Calculated properties

1. tin selenide SnSe (Cmcm): r²SCAN+rVV10 shifted to the HSE06 gap n (E ∥ a, λ = 589 nm) 3.10, refractive index along the b axis at 589 nm 3.14, refractive index n$_{c}$ at 589 nm 5.86 [measured: SnSe (Pnma): refractive index = 3.8 (at 589 nm)]
2. KGaF4 (Pnma): HSE06 hybrid DFT theoretical direct gap E$_{g}$^dir 8.02 eV, theoretical band gap including spin-orbit coupling 8.01 eV
3. PmRhTeO$_{6}$ (P$\bar{3}$1c): r2SCAN meta-GGA average net Bader charge per Pm atom 2.35 e, average net Bader charge per Rh atom 1.41 e, average net Bader charge per Te atom 3.37 e, average net Bader charge per O atom -1.19 e
4. strontium palladium antimonide Sr$_{2}$Pd$_{5}$Sb$_{2}$ (P4/mmm): r2SCAN meta-GGA calculated density 8.00 g/cm³
5. Ag-Al compound Ag$_{3}$Al$_{5}$ (C2/m): r2SCAN meta-GGA width of the hyperbolic region 0.00 eV, mean imaginary dielectric constant ε₂ due to interband transitions at wavelengths of 800 to 2500 nm 71
6. Ba-Pt-Sn compound Ba$_{2}$PtSn$_{2}$ (C2/m): r2SCAN meta-GGA plasma frequency 2.65 eV, rms Fermi velocity ⟨v_F²⟩^(1/2) 4.13 ×10⁵ m/s, λ × ρ$_{0}$ 31.8 ×10⁻¹⁶ Ω m², plasma frequency along the direction where it is lowest 1.43 eV, largest intraband plasma frequency 3.33 eV, ρλ along the most favorable axis 19.0 ×10⁻¹⁶ Ω m²
7. francium copper bromide Fr$_{3}$Cu$_{2}$Br$_{7}$ (I4/mmm): r²SCAN+rVV10 average net Bader charge per Fr atom 0.84 e, average net Bader charge per Cu atom 0.79 e, average net Bader charge per Br atom -0.59 e
8. Ba-Co-Ga-Al compound BaCo$_{2}$Ga$_{6}$Al$_{3}$ (P6/mmm): r2SCAN meta-GGA average net Bader charge per Ba atom 1.23 e, average net Bader charge per Co atom -2.34 e, average net Bader charge per Ga atom -0.28 e, average net Bader charge per Al atom 1.70 e